Calculated properties

orthorhombic NiUSi2 (Cmcm)
functional: r²SCAN
energy of formation: -0.7 eV/atom

LiMnN2 (I-42d)
functional: r²SCAN
energy of formation: -0.4 eV/atom

K3HgCl3 (Pm-3m)
functional: r2SCAN+rVV10
energy of formation: -1.5 eV/atom

SrLuCuTe3 (Cmcm)
functional: GGA-PBE
energy of formation: -1.2 eV/atom

tetragonal AlMgLiF6 (P42nm)
functional: HSE
energy of formation: -3.6 eV/atom

Au3In(CN)6 (P-31m)
functional: r2SCANh
energy of formation: 0.3 eV/atom

orthorhombic SnSrBaS4 (Ama2)
functional: GGA-PBE
energy of formation: -1.4 eV/atom

rhombohedral MnCo3Ni4O8 (R-3m)
functional: r²SCAN
energy of formation: -1.2 eV/atom

orthorhombic V2Sr7H2O9 (Immm)
functional: r²SCAN
energy of formation: -2.6 eV/atom

CsAsF6 (R-3)
functional: HSE
energy of formation: -2.6 eV/atom

hexagonal CoRe3 (P63/mmc)
functional: r²SCAN
energy of formation: 0.0 eV/atom

orthorhombic Na2Ca2C3O9 (Amm2)
functional: HSE
energy of formation: -2.1 eV/atom

tetragonal Zn3Pd4Li (P4/mmm), ISPIN = 1
functional: r²SCAN
energy of formation: -0.6 eV/atom

spinel Fe2GeO4
functional: GGA-PBE
energy of formation: -1.2 eV/atom

LaNi3CuAl (P2/m)
functional: r²SCAN
energy of formation: -0.4 eV/atom

hexagonal In9Ir2K (P6/mmm)
functional: r²SCAN
energy of formation: -0.3 eV/atom